DFT results

A pair of Cl atoms, each substituting for Cu, in copper (Fm3̄m, no. 225) (separated by 4.85 Å, their lattice sites by 4.37 Å, 2 host atoms adjacent to both, 108-site supercell) was studied in PBEsol on rescaled r2SCAN geometries (remark: the same calculation in r2SCAN missed its lab check on indium's pairs in Cu and Ag; the interaction reaches far, so further shells and periodic images may matter), where its binding energy E_b (positive values indicate an attractive interaction) equals -0.064 eV.